Calculated properties

hexagonal YSi2(10-10)/Mg3P2(110) stack, fit 2 by r²SCAN+rVV10 (remark: this method failed a lab check: work of separation) → work of separation (WoS) 0.955 J/m^2
β-In0.25Ga1.75O3/β-Al0.5In0.25Ga1.25O3 on β-In0.25Ga1.75O3(001) by a dielectric-dependent hybrid with spin–orbit coupling → conduction band step from β-In0.25Ga1.75O3 to β-Al0.5In0.25Ga1.25O3 0.324 eV, calculated bandgap of β-In0.25Ga1.75O3 4.74 eV, calculated bandgap of β-Al0.5In0.25Ga1.25O3 4.98 eV
amorphous SiO2/HfO2 gate stack with 75% Nb–25% Be oxide dipole layer by r²SCAN (remark: a learned potential made the glass) → threshold voltage shift ΔV_th -0.161 V, thickness gain 2.82 Å, energy difference ΔE per cation relative to the parent oxide crystal 0.169 eV
TiAl3(112)/BeO(10-10) stack by r²SCAN+rVV10 → d_min (film–substrate) 1.99 Å, interface dipole barrier 0.617 eV
bilayer with MoSe2 on top of GaGeTe by r²SCAN+rVV10 → interfacial binding energy (E_b) 14.8 meV/Å^2, interlayer spacing 3.67 Å, interfacial dipole step ΔV 0.0920 eV
monolayer WSe2 supported on MoSi2(110) by r²SCAN+rVV10 with HSE06 band edges (remark: this method failed a lab check: a barrier's change between two contacts, against spectra) → n-type Schottky barrier 0.568 eV, p-type Schottky barrier 1.18 eV
Pnnm PtO2(110) on P63/mmc MoS2(0001) by r²SCAN+rVV10 with HSE06 band edges → valence band step from MoS2 to PtO2 -1.02 eV, conduction band step from MoS2 to PtO2 -0.349 eV
SnSe(100) (Pnma)/ZnSe(110) stack by r²SCAN+rVV10 → work of separation (WoS) 0.264 J/m^2, d_min (film–substrate) 3.27 Å, interface dipole barrier -0.0694 eV
bilayer with SbI3 on top of HfS2 by HSE06 with r²SCAN's spin-orbit shift → calculated bandgap of HfS2 2.01 eV, calculated bandgap of SbI3 2.42 eV
Fd-3m LiGa(100) on I-42m Cu2CdSiTe4(001) by r²SCAN+rVV10 (remark: this method failed a lab check: work of separation) → work of separation (WoS) 0.943 J/m^2
Fm-3m Pt(111) on Fd-3m Si(111), fit 2 by r²SCAN+rVV10 (remark: this method failed a lab check: work of separation) → work of separation (WoS) 3.98 J/m^2
bilayer with GaSe on top of MoTeS by r²SCAN+rVV10 with HSE06 band edges → conduction band step from MoTeS to GaSe 1.36 eV
Nb on InP(001) by r²SCAN with HSE06 band edges (remark: this method failed a lab check: a barrier's change between two contacts on one III–V crystal; this method failed a lab check: a barrier's change between two nitrides or other such compounds on Si or Ge) → n-type Schottky barrier 0.343 eV, p-type Schottky barrier 0.993 eV
LaPb3(110)/NbIr3(110) stack by r²SCAN+rVV10 → work of separation (WoS) 3.13 J/m^2, d_min (film–substrate) 2.70 Å, contact potential difference V_CPD -0.815 eV
W5Si3(110)/InGaAs2(100) [zincblende (110)] contact by r²SCAN+rVV10 with HSE06 band edges (remark: this method failed a lab check: a barrier's change between two metals on one substrate) → n-type Schottky barrier -0.219 eV, p-type Schottky barrier 0.778 eV
NbGe2(0001)/BaAl2O4(0001) stack by r²SCAN+rVV10 → d_min (film–substrate) 2.12 Å, interface dipole barrier 0.620 eV
Al0.625Ga0.375N/AlN on GaN(0001) by HSE06 with spin–orbit coupling (remark: this method failed a lab check: barrier for holes) → valence band step from AlN to Al0.625Ga0.375N 0.152 eV
Immm Ti3B4(001) on Fm-3m TaN(100) by r²SCAN+rVV10 → work of separation (WoS) 5.13 J/m^2, d_min (film–substrate) 1.98 Å, contact potential difference V_CPD 0.917 eV
Cu2SnTe3(101)/t-HfO2(101) stack, fit 2 by r²SCAN+rVV10 → d_min (film–substrate) 2.04 Å, interface dipole barrier -0.0800 eV
Al(111)/Y2Si2O7(010) stack, fit 3 by r²SCAN+rVV10 → d_min (film–substrate) 1.81 Å, interface dipole barrier 2.12 eV
monolayer PtS2 on Pd(111) by r²SCAN+rVV10 with HSE06 band edges (remark: this method failed a lab check: a barrier's change between two contacts, against spectra) → n-type Schottky barrier 1.26 eV, p-type Schottky barrier 1.39 eV
Ti2O(0001)/LaNi2(111) stack by r²SCAN+rVV10 → d_min (film–substrate) 2.59 Å, contact potential difference V_CPD 1.28 eV
ZrO2(−111) (baddeleyite type)/Ru(0001) interface by r²SCAN+rVV10 (remark: this method failed a lab check: a work of adhesion's change between two substrates) → interfacial cleavage energy 1.57 J/m^2, work of adhesion (limited to the metal's work of cohesion) 1.57 J/m^2, contact angle (CA) 121 degrees
hexagonal La(0001)/CaMg2Bi2(0001) stack, fit 2 by r²SCAN+rVV10 → d_min (film–substrate) 3.19 Å, interface dipole barrier 0.306 eV